Relaxed structures from a DFT study of N(CH3)2 adsorbed on Ru/Si-terminated CsCl-type RuSi(110) precovered with 14.4 Si per nm²

They can include metastable forms and reference structures, such as a clean host or a free molecule. Learned potentials proposed many of the starting structures, and made any amorphous part.

A slab (C2H6NRu32Si46), relaxed in rev-vdW-DF2 with the first 32 atoms held:
87
Lattice="10.1525 0 0 -3.3842 9.5719 0 0 0 25" pbc="T T F"
Ru 0.846 1.196 6
Si 3.384 1.196 6
Ru 5.922 1.196 6
Si 8.46 1.196 6
Si 0 3.59 6
Ru 2.538 3.59 6
Si 5.076 3.59 6
Ru 7.614 3.59 6
Ru -0.846 5.982 6
Si 1.692 5.982 6
Ru 4.23 5.982 6
Si 6.768 5.982 6
Si -1.692 8.375 6
Ru 0.846 8.375 6
Si 3.384 8.375 6
Ru 5.922 8.375 6
Si 0 0 8.072
Ru 2.538 0 8.072
Si 5.076 0 8.072
Ru 7.614 0 8.072
Ru -0.846 2.393 8.072
Si 1.692 2.393 8.072
Ru 4.23 2.393 8.072
Si 6.768 2.393 8.072
Si -1.692 4.786 8.072
Ru 0.846 4.786 8.072
Si 3.384 4.786 8.072
Ru 5.922 4.786 8.072
Ru -2.538 7.179 8.072
Si 0 7.179 8.072
Ru 2.538 7.179 8.072
Si 5.076 7.179 8.072
Ru 0.847 1.198 10.148
Si 3.407 1.229 10.116
Ru 2.557 3.587 10.142
Ru 7.604 3.593 10.133
Ru 4.242 5.989 10.148
Si -1.674 8.402 10.133
Ru 0.839 8.373 10.123
Ru 5.935 8.379 10.137
Si 8.426 1.143 10.169
Ru 5.898 1.208 10.174
Si -0.033 3.534 10.159
Si 5.093 3.62 10.159
Si 1.654 5.926 10.153
Ru -0.857 5.976 10.161
Si 6.803 6.02 10.157
Si 3.362 8.325 10.15
Si 6.707 2.445 12.137
Si 0.033 0.038 12.22
Ru 2.653 0.165 12.2
Ru 9.131 2.241 12.216
Si 1.683 2.363 12.189
Ru 0.759 4.581 12.216
Si -1.657 4.742 12.186
Si 3.411 4.841 12.155
Ru 2.37 7.024 12.2
Si 5.127 7.143 12.165
Si -0.03 7.202 12.158
Ru 4.144 9.358 12.213
Si 1.726 9.509 12.161
Ru 4.274 2.62 12.33
Ru 6.027 4.9 12.253
Ru -2.445 7.362 12.267
Si 4.024 1.044 14.213
Si 6.309 0.158 14.426
Si 7.761 1.994 14.389
Si -0.3 5.14 14.423
Si 7.594 5.908 14.375
Si 3.162 6.128 14.384
Si 4.548 8.046 14.43
Si -0.159 1.297 14.463
Si 1.091 3.288 14.505
Si 3.509 3.612 14.512
Si 6.425 3.92 14.483
Si 1.009 7.081 14.458
Si -0.741 8.741 14.468
Si 7.046 8.295 14.553
N 5.049 3.814 15.813
H 5.127 5.947 16.057
H 5.227 1.72 16.27
C 5.007 5.044 16.661
C 5.21 2.686 16.781
H 4.047 5.086 17.2
H 6.154 2.817 17.333
H 5.835 5.004 17.386
H 4.364 2.699 17.485

A slab (C2H6NRu32Si46), relaxed in rev-vdW-DF2 with the first 32 atoms held:
87
Lattice="10.1525 0 0 -3.3842 9.5719 0 0 0 25" pbc="T T F"
Ru 0.846 1.196 6
Si 3.384 1.196 6
Ru 5.922 1.196 6
Si 8.46 1.196 6
Si 0 3.59 6
Ru 2.538 3.59 6
Si 5.076 3.59 6
Ru 7.614 3.59 6
Ru -0.846 5.982 6
Si 1.692 5.982 6
Ru 4.23 5.982 6
Si 6.768 5.982 6
Si -1.692 8.375 6
Ru 0.846 8.375 6
Si 3.384 8.375 6
Ru 5.922 8.375 6
Si 0 0 8.072
Ru 2.538 0 8.072
Si 5.076 0 8.072
Ru 7.614 0 8.072
Ru -0.846 2.393 8.072
Si 1.692 2.393 8.072
Ru 4.23 2.393 8.072
Si 6.768 2.393 8.072
Si -1.692 4.786 8.072
Ru 0.846 4.786 8.072
Si 3.384 4.786 8.072
Ru 5.922 4.786 8.072
Ru -2.538 7.179 8.072
Si 0 7.179 8.072
Ru 2.538 7.179 8.072
Si 5.076 7.179 8.072
Si 3.416 1.233 10.13
Ru 2.536 3.586 10.127
Si 5.099 3.62 10.132
Ru 7.611 3.576 10.122
Ru 4.215 5.986 10.137
Si 3.362 8.33 10.149
Si -1.675 8.405 10.14
Ru 0.838 8.368 10.124
Ru 5.935 8.369 10.124
Si 8.428 1.15 10.174
Ru 0.84 1.195 10.155
Ru 5.913 1.188 10.151
Si -0.022 3.542 10.167
Si 1.662 5.933 10.17
Ru -0.86 5.975 10.165
Si 6.789 6.009 10.157
Si 0.024 0.04 12.225
Ru 2.642 0.14 12.202
Ru 9.138 2.26 12.225
Si 1.7 2.37 12.195
Si 6.71 2.452 12.188
Ru 4.294 2.552 12.209
Ru 0.771 4.598 12.222
Si -1.664 4.724 12.185
Si 3.422 4.821 12.204
Ru 6.023 4.939 12.174
Ru 2.386 7.042 12.216
Si -0.043 7.224 12.15
Si 5.085 7.153 12.179
Ru -2.477 7.349 12.247
Ru 4.163 9.38 12.191
Si 1.738 9.53 12.175
Si 7.427 5.758 14.21
Si 4.103 1.044 14.261
Si 6.413 0.274 14.405
Si 3.868 3.588 14.445
Si -0.39 4.973 14.442
Si 3.233 6.117 14.446
Si 0.973 6.887 14.411
Si -0.165 1.346 14.45
Si 7.753 2.216 14.457
Si 1.265 3.284 14.499
Si 4.566 8.077 14.457
Si 7.083 8.316 14.508
Si -0.667 8.685 14.46
Si 6.171 3.941 15.187
N 6.182 4.025 16.926
H 8.283 3.89 17.042
H 4.087 4.108 17.157
C 7.43 4.245 17.64
C 5.005 4.343 17.717
H 7.594 5.318 17.866
H 4.971 5.415 17.997
H 4.999 3.749 18.648
H 7.425 3.692 18.596

A slab (C2H6NRu32Si46), relaxed in rev-vdW-DF2 with the first 32 atoms held:
87
Lattice="10.1525 0 0 -3.3842 9.5719 0 0 0 25" pbc="T T F"
Ru 0.846 1.196 6
Si 3.384 1.196 6
Ru 5.922 1.196 6
Si 8.46 1.196 6
Si 0 3.59 6
Ru 2.538 3.59 6
Si 5.076 3.59 6
Ru 7.614 3.59 6
Ru -0.846 5.982 6
Si 1.692 5.982 6
Ru 4.23 5.982 6
Si 6.768 5.982 6
Si -1.692 8.375 6
Ru 0.846 8.375 6
Si 3.384 8.375 6
Ru 5.922 8.375 6
Si 0 0 8.072
Ru 2.538 0 8.072
Si 5.076 0 8.072
Ru 7.614 0 8.072
Ru -0.846 2.393 8.072
Si 1.692 2.393 8.072
Ru 4.23 2.393 8.072
Si 6.768 2.393 8.072
Si -1.692 4.786 8.072
Ru 0.846 4.786 8.072
Si 3.384 4.786 8.072
Ru 5.922 4.786 8.072
Ru -2.538 7.179 8.072
Si 0 7.179 8.072
Ru 2.538 7.179 8.072
Si 5.076 7.179 8.072
Ru 0.851 1.191 10.143
Si 3.397 1.217 10.124
Ru 5.91 1.2 10.121
Si 8.456 1.171 10.135
Ru 2.536 3.589 10.148
Si 5.078 3.612 10.133
Ru 7.604 3.601 10.119
Si 3.378 8.345 10.144
Si -1.693 8.387 10.148
Ru 0.848 8.36 10.141
Ru 5.925 8.369 10.14
Si -0.012 3.557 10.171
Ru -0.851 5.977 10.163
Si 1.686 5.957 10.194
Ru 4.22 5.982 10.173
Si 6.778 6.01 10.158
Si 6.748 2.43 12.088
Si -0.028 7.189 12.147
Si 1.696 9.564 12.116
Ru 2.572 0.072 12.202
Ru 9.178 2.281 12.182
Si 1.733 2.354 12.161
Ru 4.292 2.447 12.221
Si -1.665 4.724 12.183
Ru 0.794 4.652 12.237
Si 3.42 4.772 12.226
Ru 5.967 4.873 12.226
Ru -2.503 7.244 12.243
Si -3.37 9.547 12.238
Ru 4.181 9.474 12.172
Ru 2.441 7.13 12.297
Si 5.046 7.18 12.284
Si 7.587 1.579 14.239
Si 4.045 0.764 14.284
Si 5.987 3.468 14.346
Si 7.335 5.501 14.322
Si -0.826 8.38 14.342
Si 2.886 9.057 14.283
Si -0.276 1.081 14.433
Si 1.04 3.036 14.412
Si 3.26 5.892 14.406
Si 0.979 6.705 14.393
Si 3.592 3.217 14.511
Si -0.454 4.833 14.469
Si 6.946 7.958 14.502
Si 4.64 7.63 15.302
N 4.739 7.633 17.03
H 2.767 6.903 17.208
H 6.702 8.398 17.159
C 3.576 7.3 17.838
C 5.847 8.158 17.808
H 5.558 9.079 18.349
H 3.189 8.19 18.372
H 3.832 6.534 18.592
H 6.185 7.416 18.554

A slab (C2H6NRu32Si46), relaxed in rev-vdW-DF2 with the first 32 atoms held:
87
Lattice="10.1525 0 0 -3.3842 9.5719 0 0 0 25" pbc="T T F"
Ru 0.846 1.196 6
Si 3.384 1.196 6
Ru 5.922 1.196 6
Si 8.46 1.196 6
Si 0 3.59 6
Ru 2.538 3.59 6
Si 5.076 3.59 6
Ru 7.614 3.59 6
Ru -0.846 5.982 6
Si 1.692 5.982 6
Ru 4.23 5.982 6
Si 6.768 5.982 6
Si -1.692 8.375 6
Ru 0.846 8.375 6
Si 3.384 8.375 6
Ru 5.922 8.375 6
Si 0 0 8.072
Ru 2.538 0 8.072
Si 5.076 0 8.072
Ru 7.614 0 8.072
Ru -0.846 2.393 8.072
Si 1.692 2.393 8.072
Ru 4.23 2.393 8.072
Si 6.768 2.393 8.072
Si -1.692 4.786 8.072
Ru 0.846 4.786 8.072
Si 3.384 4.786 8.072
Ru 5.922 4.786 8.072
Ru -2.538 7.179 8.072
Si 0 7.179 8.072
Ru 2.538 7.179 8.072
Si 5.076 7.179 8.072
Ru 0.831 1.2 10.137
Si -0.022 3.544 10.149
Ru 2.551 3.583 10.124
Si 5.093 3.619 10.14
Ru 7.606 3.582 10.124
Si 6.8 6.019 10.13
Si -1.669 8.406 10.132
Ru 0.843 8.362 10.122
Ru 5.92 8.372 10.127
Si 8.43 1.147 10.17
Si 3.405 1.223 10.157
Ru 5.908 1.189 10.165
Si 1.66 5.936 10.173
Ru -0.855 5.974 10.152
Ru 4.224 5.981 10.155
Si 3.362 8.328 10.167
Si 0.038 0.036 12.203
Ru 2.639 0.154 12.173
Ru 9.155 2.257 12.216
Si 1.7 2.367 12.179
Si 6.725 2.438 12.151
Ru 4.291 2.563 12.247
Ru 0.779 4.595 12.192
Si -1.646 4.745 12.175
Si 3.408 4.827 12.223
Ru 6.026 4.926 12.202
Ru 2.37 7.047 12.225
Si -0.058 7.238 12.189
Si 5.084 7.156 12.196
Ru -2.475 7.339 12.209
Ru 4.156 9.384 12.222
Si 1.72 9.51 12.185
Si 4.045 0.974 14.209
Si 7.489 5.833 14.261
Si 6.379 0.188 14.442
Si -0.15 1.334 14.446
Si 7.741 2.103 14.411
Si -0.353 5.064 14.405
Si 3.219 6.136 14.448
Si -2.898 8.377 14.444
Si 1.183 3.294 14.458
Si 3.7 3.537 14.507
Si 6.104 3.903 14.463
Si 0.985 7.007 14.459
Si 4.651 8.073 14.5
Si -0.597 8.735 15.188
N -0.59 8.825 16.927
H 1.513 8.717 17.045
H -2.685 8.88 17.157
C 0.655 9.063 17.641
C -1.771 9.13 17.716
H 4.189 0.567 17.863
H 1.564 0.631 17.991
H -1.77 8.54 18.649
H 0.656 8.514 18.599

A slab (C2H6NRu32Si46), relaxed in rev-vdW-DF2 with the first 32 atoms held:
87
Lattice="10.1525 0 0 -3.3842 9.5719 0 0 0 25" pbc="T T F"
Ru 0.846 1.196 6
Si 3.384 1.196 6
Ru 5.922 1.196 6
Si 8.46 1.196 6
Si 0 3.59 6
Ru 2.538 3.59 6
Si 5.076 3.59 6
Ru 7.614 3.59 6
Ru -0.846 5.982 6
Si 1.692 5.982 6
Ru 4.23 5.982 6
Si 6.768 5.982 6
Si -1.692 8.375 6
Ru 0.846 8.375 6
Si 3.384 8.375 6
Ru 5.922 8.375 6
Si 0 0 8.072
Ru 2.538 0 8.072
Si 5.076 0 8.072
Ru 7.614 0 8.072
Ru -0.846 2.393 8.072
Si 1.692 2.393 8.072
Ru 4.23 2.393 8.072
Si 6.768 2.393 8.072
Si -1.692 4.786 8.072
Ru 0.846 4.786 8.072
Si 3.384 4.786 8.072
Ru 5.922 4.786 8.072
Ru -2.538 7.179 8.072
Si 0 7.179 8.072
Ru 2.538 7.179 8.072
Si 5.076 7.179 8.072
Si 3.404 1.22 10.125
Si 5.083 3.61 10.129
Ru 7.605 3.583 10.121
Si 1.669 5.938 10.139
Ru 4.262 5.977 10.128
Si 6.795 6.011 10.118
Ru 0.821 8.38 10.122
Ru 0.851 1.198 10.161
Ru 5.9 1.198 10.158
Si 8.443 1.154 10.174
Si -0.025 3.544 10.172
Ru 2.545 3.594 10.154
Ru -0.863 5.983 10.156
Si 3.369 8.338 10.154
Si -1.669 8.393 10.154
Ru 5.942 8.38 10.158
Si 6.725 2.425 12.104
Ru 2.423 7.065 12.12
Ru 2.615 0.147 12.221
Ru 9.138 2.276 12.223
Si 1.715 2.379 12.184
Ru 0.749 4.648 12.218
Si 8.472 4.742 12.165
Si 3.412 4.828 12.22
Ru 6.005 4.929 12.198
Si 0.038 7.101 12.2
Si 5.109 7.167 12.176
Ru 4.14 9.421 12.217
Si 1.69 9.491 12.178
Si 0.016 0.022 12.26
Ru 4.291 2.547 12.287
Ru -2.434 7.324 12.295
Si 3.896 0.923 14.269
Si 5.879 3.617 14.324
Si 7.308 5.623 14.279
Si -0.901 8.375 14.275
Si 6.217 0.038 14.435
Si 7.633 1.906 14.352
Si 0.979 3.118 14.413
Si -0.482 4.943 14.415
Si 2.799 6.009 14.375
Si 4.335 7.808 14.422
Si -0.286 1.138 14.495
Si 3.476 3.435 14.535
Si 6.887 8.053 14.581
Si 0.683 6.83 15.226
N 0.783 7.119 16.935
H -0.252 8.955 16.951
H 1.972 5.398 17.208
C 0.139 8.204 17.652
C 1.452 6.163 17.803
H -0.706 7.841 18.27
H 0.861 8.703 18.324
H 2.199 6.67 18.441
H 0.731 5.646 18.466

A slab (Ru32Si46), relaxed in rev-vdW-DF2 with the first 32 atoms held:
78
Lattice="10.1525 0 0 -3.3842 9.5719 0 0 0 25" pbc="T T F"
Ru 0.846 1.196 6
Si 3.384 1.196 6
Ru 5.922 1.196 6
Si 8.46 1.196 6
Si 0 3.59 6
Ru 2.538 3.59 6
Si 5.076 3.59 6
Ru 7.614 3.59 6
Ru -0.846 5.982 6
Si 1.692 5.982 6
Ru 4.23 5.982 6
Si 6.768 5.982 6
Si -1.692 8.375 6
Ru 0.846 8.375 6
Si 3.384 8.375 6
Ru 5.922 8.375 6
Si 0 0 8.072
Ru 2.538 0 8.072
Si 5.076 0 8.072
Ru 7.614 0 8.072
Ru -0.846 2.393 8.072
Si 1.692 2.393 8.072
Ru 4.23 2.393 8.072
Si 6.768 2.393 8.072
Si -1.692 4.786 8.072
Ru 0.846 4.786 8.072
Si 3.384 4.786 8.072
Ru 5.922 4.786 8.072
Ru -2.538 7.179 8.072
Si 0 7.179 8.072
Ru 2.538 7.179 8.072
Si 5.076 7.179 8.072
Si 3.411 1.227 10.134
Ru 2.534 3.592 10.145
Si 5.085 3.612 10.132
Ru 7.606 3.584 10.124
Si 6.794 6.012 10.133
Si -1.684 8.398 10.132
Ru 0.837 8.371 10.123
Ru 5.919 8.377 10.142
Ru 0.847 1.191 10.153
Ru 5.913 1.188 10.152
Si 8.439 1.151 10.169
Si -0.022 3.546 10.167
Si 1.67 5.938 10.169
Ru -0.854 5.973 10.152
Ru 4.23 5.977 10.152
Si 3.361 8.332 10.165
Si 6.731 2.428 12.124
Si -0.039 7.219 12.124
Si 0.031 0.014 12.236
Ru 2.613 0.11 12.207
Ru 9.146 2.261 12.216
Si 1.717 2.364 12.166
Ru 4.296 2.512 12.229
Ru 0.76 4.615 12.235
Si -1.672 4.743 12.172
Si 3.417 4.801 12.241
Ru 5.996 4.898 12.205
Ru 2.377 7.048 12.213
Si 5.099 7.15 12.167
Ru -2.475 7.297 12.226
Ru 4.143 9.4 12.23
Si 1.713 9.527 12.171
Si 3.974 0.885 14.29
Si 7.354 5.676 14.285
Si 7.693 1.962 14.376
Si 1.09 3.133 14.426
Si 5.99 3.695 14.39
Si 0.919 6.734 14.371
Si 4.471 7.919 14.427
Si -0.773 8.48 14.397
Si 6.289 0.088 14.463
Si -0.221 1.174 14.465
Si 3.611 3.319 14.53
Si -0.488 4.864 14.468
Si 3.16 5.958 14.465
Si 6.995 8.117 14.525
